Compound	Case	Method	Closest Re···Re contact within the cluster [Å]	Closest contact with a surface O atom [Å]	net Bader charge of the cluster [e]	Cluster-projected net spin moment, Hirshfeld scheme [μ_B]	Adhesion energy of the cluster to the support, without cluster relaxation energy (positive = attractive) [eV]
Re_4 cluster on hydroxylated α-Al2O3(0001) with 15.3 bridging OH groups per nm²	lowest heaped or upright form	r2SCAN+rVV10	2.25	2.17	-0.01	2.0	2.87